Computed values

Formula & System & Method & Remark & Segregation energy at the most favorable segregation site, referenced to the lowest-energy bulk Ru site (negative means segregation is favorable) [eV] \\
\hline
Cl at a (10$\bar{1}$3)[1$\bar{2}$10] STGB in hcp Ru & solute coverage of 1.5 nm⁻² & DFT (r2SCAN) & this method missed its lab check & -1.41 \\